First-principles data

At the MACE-MPA-0+D3(BJ) (machine-learned potential) level, CGeOPb (space group P3m1, trigonal) shows a compression modulus of 100 GPa. At the DFT (r2SCAN) level, ordered Ta<sub>0.5</sub>Nb<sub>0.5</sub>Bi (space group Imm2, orthorhombic) shows a compression modulus of 120 GPa. At the PBEsol+D3 level, CaCdI<sub>4</sub> (space group C2/m, monoclinic) shows a compression modulus of 24 GPa. At the DFT-PBE level, ordered Sc<sub>0.5</sub>In<sub>0.5</sub>N (space group P3m1, trigonal) shows a compression modulus of 130 GPa.